First-principles data

* one tin atom adsorbed on a 1T-phase SnS2 monolayer, adsorption only, no surface reaction: r²SCAN+rVV10 (remark: this method missed its lab check) atomic binding energy to the surface, referenced to the atom in vacuum (positive if bound) 2.32 eV
* one manganese atom adsorbed on a 1T-phase HfS2 monolayer, adsorption only, no surface reaction: GGA-PBEsol (remark: the same calculation in r2SCAN+rVV10 missed its lab check) atomic binding energy to the surface, referenced to the atom in vacuum (positive if bound) 3.41 eV
* In₁ on CH3-passivated Si(111) (one CH3 per top Si atom), adsorption only, no surface reaction: rev-vdW-DF2 (remark: the same calculation in r2SCAN+rVV10 missed its lab check) atomic binding energy to the surface, referenced to the atom in vacuum (positive if bound) 0.25 eV
* In adatom on Ag(111), adsorption only, no surface reaction: r²SCAN+rVV10 (remark: this method missed its lab check) atomic binding energy to the surface, referenced to the atom in vacuum (positive if bound) 2.41 eV
* Bi single adatom on hydroxylated α-Al2O3 (0001), bridging OH density 15.3 nm⁻², adsorption only, no surface reaction: GGA-PBEsol (remark: the same calculation in r2SCAN+rVV10 missed its lab check) atomic binding energy to the surface, referenced to the atom in vacuum (positive if bound) 0.45 eV
* isolated Sb atom on TiN(111) capped with a complete layer of F on the lattice sites of the next N layer, adsorption only, no surface reaction: RPBE (remark: the same calculation in r2SCAN+rVV10 missed its lab check; rests on an intact structure that is metastable against reacting with the surface; an idealized termination) atomic binding energy to the surface, referenced to the atom in vacuum (positive if bound) 0.01 eV
* a single Nb adatom on bare CoSi2(111), ending in a Si-Co-Si trilayer, unreacted with the surface: r²SCAN+rVV10 (remark: this method missed its lab check) atomic binding energy to the surface, referenced to the atom in vacuum (positive if bound) 7.54 eV
* Re/MgO(100) (single adatom, bare surface), adsorption only, no surface reaction: rev-vdW-DF2 (remark: the same calculation in r2SCAN+rVV10 missed its lab check) atomic binding energy to the surface, referenced to the atom in vacuum (positive if bound) 0.95 eV